Simulation summary

At the transition-state theory on HSE06-D3(BJ)//r2SCAN+rVV10 level, the reaction O-H* + Ge(OMe)4 → O-Ge(OMe)3* + MeOH (first ligand exchange) on hydroxylated α-cristobalite SiO2(101) (single silanols, 4.9 OH/nm²) (1.63 nm² surface cell) (remark: r2SCAN+rVV10 missed its lab check on barriers) shows a lg(k/s⁻¹) for passage over the barrier from the adsorbed state at 100 °C of 0.5, a lg(k/s⁻¹) for passage over the barrier from the adsorbed state at 200 °C of 2.9, a lg(k/s⁻¹) for passage over the barrier from the adsorbed state at 300 °C of 4.5 and a lg(k/s⁻¹) for passage over the barrier from the adsorbed state at 400 °C of 5.6.